Compound	Symmetry	Case	Method	Average volume per atom [Å³ per atom]
LuRhPt intermetallic	Imma	-	r2SCAN+SOC	17.5
strontium silver gold oxide Sr2AgAuO4	C2/m	-0.5% biaxial strain in the (100) plane	hybrid DFT (HSE06)	15.6